According to DFT (PBEsol), substitutional boron on the nitrogen site in antiperovskite Cu<sub>3</sub>PdN (1 out of 7) has a ΔE<sub>sub</sub> of 0.05 eV. According to SOGGA, Ti<sub>3</sub>Zr<sub>2</sub>Ge<sub>4</sub> (#14) (remark: doubtful: it includes the strain energy of another functional's geometry) has a ΔH<sub>f</sub> of -0.95 eV per atom. According to DFT (r2SCAN), Mo<sub>2</sub>V(001) (#139) (4.6 Å thick layer) has a surface energy σ of 3.62 J/m². At the HSEsol level, the (010) surface of MnCoGe (Pnma) (5.6 Å film) shows a computed energy gap of 0.00 eV. According to SG4, a neutral calcium monovacancy in CuLaCaSe<sub>2</sub>Te (#63) (36-atom supercell, referenced to the pure elements) (remark: doubtful: it includes the strain energy of another functional's geometry) has a defect formation enthalpy ΔH<sub>f</sub> of 4.63 eV. At the hybrid DFT (HSE06) level, substitutional tin on the aluminum site in AlCr<sub>3</sub> (#223) (1 out of 8) (remark: doubtful: it includes the strain energy of another functional's geometry) shows a ΔE<sub>sub</sub> of 1.53 eV. According to HISS, MoLu<sub>2</sub>O<sub>6</sub>(101) (#121) (15.4 Å thick layer) has a CBM depth below vacuum of 2.89 eV. According to DFT (PBEsol), a neutral iron monovacancy (site 2 of 3) in NiCo<sub>3</sub>Fe<sub>4</sub>B<sub>4</sub> (#38) (periodic cell with 36 atoms) has a density of states within about 0.4 eV of the Fermi energy of 0.929 states/eV per atom, a spin polarization around the Fermi energy of -29.28 %, a net spin magnetisation per cell of 26.25 μB and a largest local magnetic moment (spin contribution) of 2.088 μB. According to DFT (r2SCAN), MoMn2Al (P4/mmm) (remark: doubtful) has an elastic constant C<sub>12</sub> of 118.5 GPa, an elastic constant C<sub>13</sub> of 83.69 GPa, an elastic constant C<sub>33</sub> of 190.7 GPa, an elastic constant C<sub>44</sub> of 85.55 GPa, a largest local magnetic moment (spin contribution) of 3.408 μB and a ν<sub>H</sub> of 0.287. At the hybrid DFT (HSE06) level, HfTe (#129) shows a computed energy gap of 0.00 eV. According to DFT (r2SCAN), Y<sub>6</sub>CSe<sub>3</sub>S<sub>2</sub> (#12) has a min. internuclear distance of 2.521 Å. According to PET-OMAD-S (machine-learned potential), Pd<sub>4</sub>Ti(001) (#87) (7.7 Å thick layer) has a surface energy σ of 1.86 J/m². According to BEEF-vdW, a neutral titanium monovacancy in Al<sub>2</sub>BiTiO<sub>6</sub> (#146) (40-atom supercell, referenced to the pure elements) (remark: doubtful: it includes the strain energy of another functional's geometry) has a defect formation enthalpy ΔH<sub>f</sub> of 1.53 eV. According to hybrid DFT (HSE06), a neutral platinum monovacancy (site 2 of 4) in In<sub>2</sub>Pt<sub>9</sub>W (#123) (periodic cell with 24 atoms) has a density of states within about 0.4 eV of the Fermi energy of 0.333 states/eV per atom. At the vdW-DF2 level, LaBa<sub>2</sub>N<sub>2</sub> (#12) shows a density of states within about 0.4 eV of the Fermi energy of 0.351 states/eV per atom. At the DFT (LDA) level, neutral antisite yttrium on the barium sublattice (site 1 of 2) in YBa<sub>3</sub>Sb<sub>2</sub>O<sub>9</sub> (#164) (periodic cell with 30 atoms) (remark: doubtful: the cell's symmetry or starting geometry may have kept it from a lower structure) shows a density of states within about 0.4 eV of the Fermi energy of 0.076 states/eV per atom. According to DFT (r2SCAN), S1 Se2 Te1 Zn4 (Pm) has an energy relative to the composition-weighted average of Zn<sub>2</sub>SSe and Zn<sub>2</sub>TeSe in their Pmc21 forms of 27.38 meV per atom. According to DFT (r2SCAN), the (101) surface of La2Rh2Pd (P4/mbm) (3.4 Å film) has an average nearest-neighbor distance ⟨d<sub>NN</sub>⟩ of 2.407 Å, a slab thickness d between the centres of the outermost atoms of 2.923 Å and a min. internuclear distance of 2.301 Å. According to MACE-MPA-0 (machine-learned potential), AlRuCrHf(110) (#216) (19.8 Å thick layer) has a surface energy σ of 1.75 J/m². According to rMS-RPBEl, Nb substituting for Ta in TaRu3B (Pm-3m) (1 in 8) has a density of states within about 0.4 eV of the Fermi energy of 0.291 states/eV per atom. According to DFT (PBEsol), Mg2Rh2Al (P4/mbm) has an elastic constant C<sub>33</sub> of 150.9 GPa, an elastic constant C<sub>44</sub> of 47.46 GPa, a ν<sub>H</sub> of 0.301, a longitudinal wave velocity of the polycrystalline aggregate of 5.660 km s⁻¹, a transverse acoustic velocity v<sub>T</sub> in polycrystalline form of 3.019 km s⁻¹ and a θ<sub>D</sub> from elastic constants of 396.4 K. At the rVV10 level, SnHf<sub>2</sub>S<sub>5</sub>Se (#8) shows an incompressibility of 35 GPa. At the DFT (r2SCAN) level, Y5NiTe4 (I4/m) shows a V/N of 28.5 Å³/atom. According to PET-OMAD-S (machine-learned potential), substitutional gallium on the silicon site (site 4 of 4) in SnGe<sub>5</sub>Si<sub>2</sub> (#156) (1 out of 12) has a ΔE<sub>sub</sub> of -0.08 eV. According to PET-MAD-S 1.6 (machine-learned potential), SbAs<sub>2</sub>Se<sub>6</sub> (#15) has a minimum optical phonon frequency ω<sub>min</sub> at the Γ point (imaginary modes negative) of -41.14 cm-1. According to hybrid DFT (HSE06), bixbyite In2O3 (Ia-3) has a ΔH<sub>f</sub> of -1.63 eV per atom. In the lab, it shows a formation enthalpy of -930.9 kJ/mol (298 K). At the PET-OMAD-S (machine-learned potential) level, Al<sub>4</sub>GaIr(010) (#141) (8.4 Å thick layer) shows a surface energy σ of 1.34 J/m². According to DFT (r2SCAN), substitutional chlorine on the tellurium site (3-fold site) in a sheet of As<sub>2</sub>Te<sub>3</sub> (x_Cl = 16.7%) has a geometric thickness (center to center of the outermost atoms) of 6.869 Å and a doped-site bond distance d<sub>avg</sub>, averaged over the 3 nearest neighbours of 2.905 Å. At the r²SCAN+SOC level, a neutral palladium monovacancy in PdHf<sub>2</sub> (#227) (periodic cell with 24 atoms) shows a density of states within about 0.4 eV of the Fermi energy of 0.991 states/eV per atom. According to DFT (PBEsol), SrIn2N2 (P63/mmc) has an elastic constant C<sub>13</sub> of 44.65 GPa, an elastic constant C<sub>33</sub> of 222.8 GPa, an elastic constant C<sub>44</sub> of 44.22 GPa, a ν<sub>H</sub> of 0.245, a longitudinal wave velocity of the polycrystalline aggregate of 5.180 km s⁻¹ and a transverse acoustic velocity v<sub>T</sub> in polycrystalline form of 3.009 km s⁻¹. At the HSE12s level, Ni<sub>3</sub>Pt<sub>2</sub>Co<sub>2</sub>(100) (#12) (12.0 Å thick layer) (remark: doubtful: it includes the strain energy of another functional's geometry) shows a surface energy σ of 1.46 J/m². According to r²SCAN+SOC, Zr<sub>8</sub>N<sub>3</sub>O<sub>2</sub> (#12) has a density of states within about 0.4 eV of the Fermi energy of 0.478 states/eV per atom.